First-principles data

VReCo2B2 (Pmn21), dilute Cu solute by r²SCAN -> Cu solution energy E_sol 0.89 eV, Cu solution enthalpy at saturation 0.89 eV, Cu-induced volume change per dopant atom 1.5 Å^3, ΔH_sol(saturation) − ΔH_sol(elemental reference) 0.00 eV
Pb3Ir4O14 (10-11) surface (R-3m) by r²SCAN -> specific surface energy 1.11 J/m2
Pb3Ir2S3 (R-3) by r²SCAN+rVV10 -> bulk modulus B 104 GPa
MgB2C2 (Pmc21) by r²SCAN -> ρ_calc 2.44 g/cm^3, ΔE vs. competing phases 37 meV atom⁻¹, cohesive energy per atom 6.04 eV atom⁻¹
Mn5GeB2 (I4/mcm), double counting: fixed, kelvin: 600 by r²SCAN+DMFT at 600 K with a fixed double counting -> magnetic-ion contribution to the states at the poorer edge of the DMFT gap (0 if there is no gap or a wide band sets it) 0.00 %
Ti8Pt8Ge4Si3Sb (I-4m2) by r²SCAN -> shear elastic modulus 66 GPa, elastic modulus (E) 174 GPa
carbon subsulfide (Cmce) by r²SCAN+rVV10 -> ρ_calc 1.63 g/cm^3, ΔE vs. competing phases 658 meV atom⁻¹, cohesive energy per atom 5.19 eV atom⁻¹
TlSrVO5 (C2/c) by HSE06 -> calculated direct gap Eg^dir 3.47 eV